First-principles data

## NaLaZr2O6 (No. 123)
MACE-MPA-0 (machine-learned potential) results
elastic stiffness constant C44: 46.94 GPa
Hill-averaged Poisson ratio: 0.317
polycrystalline longitudinal sound velocity: 7.130 km/s
speed of sound (shear waves, polycrystal): 3.689 km/s
elastic Debye temperature θ_D: 505.8 K

## Ba2SnNbO6 (No. 123)
SevenNet-l3i5 (machine-learned potential) results
elastic stiffness constant C44: 68.51 GPa